First-principles data

compound; system; theory; remark; net spin within the atom's Voronoi cell [electrons]
Si-I; carbon–tin complex (C_i–Sn_Si), charge -1, spin 1/2, about Cs symmetry, nucleus: Si with 1 C at 1.79 Å, 2 Si at 2.31 Å and 1 Sn at 2.62 Å, 2.67 Å from the atom with the most spin; PBEsol on HSE06 geometries; probably depends on the cell's size; 0.025